Calculated properties

With r²SCAN, we obtain for stishovite (silicon(IV) oxide) in P4₂/mnm, No. 136 (P = 4 GPa) (remark: doubtful: it includes the strain energy of another functional's geometry) a ΔH relative to P41212 of -1.70 meV atom⁻¹.